DFT results

[r2SCAN+rVV10] W2VSnTe8 [P3m1]: net magnetic moment μ = 0.11 μB/atom
[r2SCAN] Hf2CrIr2CuGa2 [P-4m2]: net magnetic moment μ = 0.37 μB/atom
[optB88-vdW] CaV3O8 [C2/m]: net magnetic moment μ = 0.08 μB/atom
[PBEsol] Mo2Re2FeCoGa2 [P-4m2]: net magnetic moment μ = 0.02 μB/atom
[r2SCAN] monoclinic Fe2PdPtTe8 [C2/m, No. 12] (remark: doubtful: the run may have ended in a false, metastable or unconverged electronic or spin state): net magnetic moment μ = 0.22 μB/atom
[PBEsol] cubic TiFeNiZn [F-43m, No. 216], at the lattice parameters of TiFeNiAl (remark: doubtful): net magnetic moment μ = 0.00 μB/atom
[BLYP] Nb2VN3 [I4/mmm]: net magnetic moment μ = 0.14 μB/atom
[v2-sregTM] RhNi7 [Fm-3m], -2.4% biaxial strain in the (001) plane: net magnetic moment μ = 0.69 μB/atom
[r2SCAN] tetragonal BaCaMnCoO5 [I4/mmm, No. 139], +1% strain applied along the [001] axis: net magnetic moment μ = 0.78 μB/atom
[HSE06] cubic U3ReO12 [Im-3m, No. 229], biaxial ε_∥ = +1.5%, (110) plane: net magnetic moment μ = 0.06 μB/atom
[HSE06] tetragonal NpSi3 [P4/mmm, No. 123], biaxial ε_∥ = +1.6%, (001) plane: net magnetic moment μ = 0.00 μB/atom
[BLYP] tetragonal Hf2Ir2Co2ZnIn [P-4m2, No. 115]: net magnetic moment μ = 0.14 μB/atom
[HSE06] hexagonal YRu3AlBi [P-6m2, No. 187]: net magnetic moment μ = 0.25 μB/atom
[HSE06] Re2MoSe2Te4 [P3m1]: net magnetic moment μ = 0.20 μB/atom
[HSEsol] monoclinic K3CeAs2S8 [P2_1/c, No. 14]: net magnetic moment μ = 0.07 μB/atom
[HISS] tetragonal MnPtCu2 [P4/mmm, No. 123]: net magnetic moment μ = 1.19 μB/atom
[v2-sregTM] orthorhombic MnCo2Pd4Pt [Fmm2, No. 42]: net magnetic moment μ = 1.21 μB/atom
[HSE06] orthorhombic MnFePdNi5 [Amm2, No. 38]: net magnetic moment μ = 1.44 μB/atom
[HSE06] VPtS3Se [Pm]: net magnetic moment μ = 0.17 μB/atom
[PBEsol+U] tetragonal PrAgAl3 [I4mm, No. 107], biaxial ε_∥ = +1.5%, (100) plane: net magnetic moment μ = 0.41 μB/atom
[GAM] trigonal Cu2FeAlO4 [P-31m, No. 162]: net magnetic moment μ = 0.62 μB/atom
[PBEsol] tetragonal Rh8Co [I4/mmm, No. 139], under an applied pressure of 4 GPa (remark: doubtful: two programs disagree under PBEsol): net magnetic moment μ = 0.12 μB/atom
[r2SCAN+rVV10] orthorhombic IrCo2Cu2Al [Imm2, No. 44]: net magnetic moment μ = 0.71 μB/atom
[r2SCAN] orthorhombic TaWIr3Co3 [Amm2, No. 38]: net magnetic moment μ = 0.35 μB/atom
[rSCAN] Fe2TeO6 [P42/mnm]: net magnetic moment μ = 1.11 μB/atom
[HSE06] orthorhombic HMnOF [Cmc2_1, No. 36]: net magnetic moment μ = 0.00 μB/atom
[HSE06] HfMn2Ni9 [P4/mmm], +0.75% uniaxial strain along [100]: net magnetic moment μ = 1.04 μB/atom
[HSE06] tetragonal Sr3TiFe2O9 [P4/mmm, No. 123], uniaxial strain ∥ [110]: +1.6%, transverse dimensions constant: net magnetic moment μ = 0.53 μB/atom
[BEEF-vdW] trigonal AcMnTeO6 [P312, No. 149]: net magnetic moment μ = 0.22 μB/atom
[r2SCAN] monoclinic Pt4CoRuCu8 [P2/m, No. 10]: net magnetic moment μ = 0.18 μB/atom
[LDA] trigonal SrRuTeO6 [P312, No. 149], biaxial ε_∥ = -0.75%, (0001) plane: net magnetic moment μ = 0.22 μB/atom
[PBEsol] Fe2PdNi5 [Pbam], +0.5% biaxial strain in the (001) plane: net magnetic moment μ = 1.18 μB/atom